Computed values

[DD-r2SCAN] tetragonal rutile SnO2, substitutional osmium impurity at the tin site, ground-state structure at each charge state q (remark: the supercell may bias an open shell's anisotropy; not checked against measurements): slope of the formation energy with tensile biaxial strain in the (001) plane (charge 0) = 87 meV/%, slope of the formation energy with tensile strain under uniaxial stress along [100] (charge 0) = 17 meV/%
[DFT (r2SCAN)] α-quartz SiO2 (space group P3221), sulfur–sodium defect pair (S_O–Na_i), ground-state structure at each charge state q (remark: the supercell may bias an open shell's anisotropy; not checked against measurements): slope of the formation energy with tensile biaxial strain in the (001) plane (charge 0) = -188 meV/%, slope of the formation energy with tensile strain under uniaxial stress along [100] (charge 0, minimum over orientations) = -121 meV/%, slope of the formation energy with tensile strain under uniaxial stress along [100] (charge 0, maximum over orientations) = -56 meV/%
[hybrid DFT (HSE06)] monoclinic HfO2 (space group P21/c), sulfur–titanium defect pair (S_O–Ti_Hf), ground-state structure at each charge state q (remark: the supercell may bias an open shell's anisotropy; not checked against measurements): slope of the formation energy with tensile biaxial strain in the (001) plane (charge -1, Fermi level at the valence band top) = -210 meV/%, slope of the formation energy with tensile strain under uniaxial stress along [100] (charge -1, Fermi level at the valence band top) = -57 meV/%
[hybrid DFT (HSE06)] B1 MgO, titanium–hydrogen defect pair (Ti_Mg–H_i), ground-state structure at each charge state q (remark: the supercell may bias an open shell's anisotropy; not checked against measurements): slope of the formation energy with tensile biaxial strain in the (001) plane (charge -1, Fermi level at the valence band top) = -183 meV/%, slope of the formation energy with tensile strain under uniaxial stress along [110] (charge -1, Fermi level at the valence band top, minimum over orientations) = -93 meV/%, slope of the formation energy with tensile strain under uniaxial stress along [110] (charge -1, Fermi level at the valence band top, maximum over orientations) = -82 meV/%